r²SCAN+rVV10 and r²SCAN predicts that chalcopyrite MgSnAs<sub>2</sub> (remark: signs depend on the cell's orientation) has a piezo coefficient d14 of 2.4 pC/N and a piezo coefficient d36 of 1.6 pC/N.
r2SCAN predicts that monoclinic Cu<sub>2</sub>CdSiSe<sub>3</sub>S (space group Cm, no. 8) (remark: signs depend on the cell's orientation) has a piezo coefficient d31 of -1.3 pC/N, a piezo coefficient d32 of 1.3 pC/N, a piezo coefficient d33 of 0.9 pC/N and a piezo coefficient d35 of 0.2 pC/N.
r²SCAN+rVV10 and r²SCAN gives Cd3Se2S (space group Cc) (remark: signs depend on the cell's orientation) a piezo coefficient d11 of 4.7 pC/N, a piezo coefficient d12 of -4.7 pC/N, a piezo coefficient d13 of 0.0 pC/N, a piezo coefficient d15 of 6.3 pC/N, a piezo coefficient d24 of 7.0 pC/N and a piezo coefficient d26 of -9.2 pC/N.
r2SCAN gives tetragonal Ga<sub>2</sub>GeS (space group I-42d, no. 122) (remark: signs depend on the cell's orientation) a piezo coefficient d14 of 9.5 pC/N and a piezo coefficient d36 of 7.3 pC/N.
r²SCAN+rVV10 and r²SCAN gives orthorhombic Rb<sub>2</sub>Se<sub>3</sub> (space group Cmc2<sub>1</sub>, no. 36) (remark: signs depend on the cell's orientation) a piezo coefficient d15 of 11.9 pC/N, a piezo coefficient d24 of -4.6 pC/N, a piezo coefficient d31 of 9.2 pC/N, a piezo coefficient d32 of -4.8 pC/N and a piezo coefficient d33 of 3.6 pC/N.
r²SCAN+U and HSE06 gives triclinic BaDyFe<sub>4</sub>O<sub>7</sub> (space group P1, no. 1) (remark: signs depend on the cell's orientation) a piezo coefficient d31 of 7.4 pC/N, a piezo coefficient d32 of -7.5 pC/N, a piezo coefficient d33 of -0.9 pC/N, a piezo coefficient d34 of 2.9 pC/N, a piezo coefficient d35 of 2.0 pC/N and a piezo coefficient d36 of -5.9 pC/N.
r2SCAN predicts that monoclinic ordered Hf<sub>0.5</sub>Zr<sub>0.5</sub>O<sub>2</sub> (space group P2<sub>1</sub>, no. 4) (remark: signs depend on the cell's orientation) has a piezo coefficient d14 of 0.2 pC/N, a piezo coefficient d16 of 7.5 pC/N, a piezo coefficient d21 of -2.3 pC/N, a piezo coefficient d22 of -1.8 pC/N, a piezo coefficient d23 of -3.6 pC/N and a piezo coefficient d25 of 0.6 pC/N.
r2SCAN predicts that orthorhombic Ga<sub>5</sub>P<sub>3</sub>Te<sub>2</sub>S (space group Pmm2, no. 25) (remark: signs depend on the cell's orientation) has a piezo coefficient d15 of 4.4 pC/N, a piezo coefficient d24 of 5.0 pC/N, a piezo coefficient d31 of 1.4 pC/N, a piezo coefficient d32 of -0.1 pC/N and a piezo coefficient d33 of 0.5 pC/N.
r²SCAN+rVV10 and r²SCAN gives monoclinic Ag<sub>2</sub>CdSnS<sub>4</sub> (space group Pc, no. 7) (remark: signs depend on the cell's orientation) a piezo coefficient d31 of 0.5 pC/N, a piezo coefficient d32 of -1.2 pC/N, a piezo coefficient d33 of 0.4 pC/N and a piezo coefficient d35 of -18.5 pC/N.
r²SCAN and HSE06 gives åkermanite-type Sr<sub>2</sub>CuSi<sub>2</sub>O<sub>7</sub> (remark: signs depend on the cell's orientation) a piezo coefficient d14 of 6.0 pC/N and a piezo coefficient d36 of -3.9 pC/N.
r2SCAN predicts that FeGe4P4 (space group P1) (remark: signs depend on the cell's orientation) has a piezo coefficient d31 of 0.0 pC/N, a piezo coefficient d32 of -0.4 pC/N, a piezo coefficient d33 of 0.9 pC/N, a piezo coefficient d34 of 1.1 pC/N, a piezo coefficient d35 of -1.1 pC/N and a piezo coefficient d36 of 0.8 pC/N.
r2SCAN gives monoclinic Ag<sub>2</sub>SiS<sub>3</sub> (space group Cc, no. 9) (remark: signs depend on the cell's orientation) a piezo coefficient d11 of -10.1 pC/N, a piezo coefficient d12 of 5.3 pC/N, a piezo coefficient d13 of 3.5 pC/N, a piezo coefficient d15 of -2.3 pC/N, a piezo coefficient d24 of -11.2 pC/N and a piezo coefficient d26 of 29.8 pC/N.